Simulation summary

With r2SCAN+SOC, we obtain for Au1 Mn1 Se2 in No. 72 a MAE density of 2.20 MJ/m³ and a magnetic anisotropy energy (MAE) of 1.3 meV per magnetic atom.